Formula  Symmetry  Case  Functional  Remark  Result
A-type lanthanum oxide  -  Si incorporated on the La sublattice next to N incorporated on the O sublattice, charge -1, spin 1/2, on the O site with 4 La at a mean 2.39 Å, about C1 symmetry, nucleus: Si with 3 O at 1.67 to 1.71 Å, 1 N at 1.70 Å and 1 La at 3.16 Å, part of the defect, 3.92 Å from the atom with the most spin  PBEsol on HSE06 geometries  this charge is never the stable one; the cell is far too small for this state  net spin on the atom (in its Voronoi cell) 0.004 electrons
4H-SiC  P63mc  Al on Si's site next to Sc on Si's site, 4H polytype, charge -1, spin 1/2, on the hexagonal site of Si and the quasi-cubic site of Si, about Cs symmetry, nucleus: Si with 4 C at 1.85 to 1.91 Å, 3.36 Å from the atom with the most spin, mean of 2 alike  r2SCAN on HSE06 geometries  -  net spin on the atom (in its Voronoi cell) -0.001 electrons
monoclinic HfO2  P21/c  F on O's site next to Y on Hf's site, charge -1, spin 1/2, on the O site with 3 Hf at a mean 2.08 Å, about C1 symmetry, nucleus: F with 2 Hf at 2.16 to 2.22 Å, 1 Y at 2.24 Å and 1 O at 2.47 Å, part of the defect, 2.16 Å from the atom with the most spin  PBEsol on HSE06 geometries  -  net spin on the atom (in its Voronoi cell) 0.009 electrons
monoclinic ZrO2  P21/c  F on O's site next to Hf on Zr's site, charge 0, spin 1/2, on the O site with 3 Zr at a mean 2.09 Å, about C1 symmetry, nucleus: F with 1 Hf at 2.12 Å and 2 Zr at 2.23 to 2.29 Å, part of the defect, 2.23 Å from the atom with the most spin  HSE  -  net spin on the atom (in its Voronoi cell) 0.046 electrons; net p spin on the atom (in its PAW sphere) 0.007 electrons